Calculated properties

- Pb5Cl2Br8 (P4/n), on the lattice of Ba5Cl2Br8: PBEsol ⟨d_NN⟩ 3.099 Å, ⟨d⟩ from the Pb site to its 8 NNs 3.267 Å
- K2Na2H4SeS3 (Cm), under +4.5% shear between [100] and [010]: LDA hole effective mass (harmonic mean over directions) 0.867 mₑ
- PbMg2SSe2 (P-3m1): HSEsol computed direct gap E_g,dir 2.113 eV
- RuIr2NbO8 (Cmm2), +1.6% [001] uniaxial strain: PBE unit-cell edge length a 6.469 Å, lattice parameter b 6.578 Å, cell length c 6.326 Å, ρ_calc 8.715 g cm⁻³, ⟨d_NN⟩ 1.996 Å, shortest Ru–neighbor distance in the first coordination shell 1.987 Å
- PbSi7C8 (P3m1), uniaxial [0001] strain of +1.5%, laterally clamped: GFN1-xTB (tight binding) computed direct gap E_g,dir 2.167 eV
- CuY2SnS6 (P-6m2): PET-OMat-S (machine-learned potential) enthalpy of formation -1.0 eV atom⁻¹
- Bi2TiAlO6 (P4/mmm): PET-OMat-S (machine-learned potential) V/N 12 A^3/atom
- Ag5CdSn2 (Pmm2): vdW-DF-cx mean density of states in a window of roughly ±0.2 eV centred on E_F 0.251 states/eV per atom
- In2ScAlO6 (P4/mmm): PBEsol V/N 11 A^3/atom
- MgHgO2 (P3m1): PBE isotropic shear modulus μ (Hill approximation) 22.76 GPa, Young's modulus (Voigt–Reuss–Hill average) 62.99 GPa, single-crystal elastic constant C11 112.0 GPa, single-crystal elastic constant C12 66.01 GPa, single-crystal elastic constant C13 72.35 GPa, single-crystal elastic constant C33 198.9 GPa
- RuNiCuAl3 (P3m1): MACE-MPA-0 (machine-learned potential) V/N 13 A^3/atom
- WCrS2Se2 (P3m1), -1% biaxial strain in the (0001) plane: r2SCAN computed E_gap 0.2 eV